Simulation summary

formula, symmetry, case, functional, calculated smallest direct gap [eV]
Lu2SrS2H4, No. 139, uniaxial [100] strain of +0.5%, r2SCAN0, 3.646